Computed values

crystal & space group & case & method & remark & result \\
\hline
LiSe2Y & R3m, #160 & - & PBEsol & - & lowest optical-branch frequency at the BZ center (negative for an imaginary mode) 112.5 cm-1 \\
Sr3Ti2GeO9 & P-3m1 & - & HISS & - & calculated band gap 4.70 eV \\
AlGaRu & Pmmm, #47 & - & SevenNet-l3i5 (machine-learned potential) & without LO-TO splitting & ω_max(Γ) 414 cm-1 \\
CuO6Sc3 & P-1, #2 & (010) plane strained biaxially by +3% & r2SCAN & - & volume per atom 11.3 Å^3/atom \\
Au3Y4Zn & P4/mmm, #123 & - & PET-MAD-S 1.6 (machine-learned potential) & - & single-crystal elastic constant C44 31.91 GPa; Poisson's ratio νH in the Hill approximation 0.321; isotropic aggregate VP 3.599 km s⁻¹; vt (polycrystal) 1.846 km s⁻¹; Debye characteristic temperature from elastic data 216.2 K \\
CaSbY & P4/nmm, #129 & - & HSE12s & - & density of states within about 0.2 eV of the Fermi energy 0.331 states/eV per atom \\
MgHfSiO5 & Cc & at 8 GPa & r2SCAN & - & longest Mg–X distance (X = first-shell neighbor) 2.090 Å; relative volume change -6.046 % \\
AlRuY & P-62m, #189 & - & TM & - & calculated band gap 0.00 eV \\
MoP4TaV2 & Pmm2, #25 & - & r2SCAN+D3(BJ)-ATM & - & ΔEf -0.89 eV/atom \\
Ti4Zn & I4/mmm, #139 & under biaxial strain of +2.4% in the (100) plane, other dimensions fixed & HSEsol & - & calculated band gap 0.00 eV \\
V3P & Pm-3n & - & SevenNet-0 (machine-learned potential) & - & isotropic aggregate VP 6.616 km s⁻¹; vt (polycrystal) 3.013 km s⁻¹; Debye characteristic temperature from elastic data 435.5 K \\
Mo3Ta & Fm-3m, #225 & - & HSE06 & - & volume per atom 15.9 Å^3/atom \\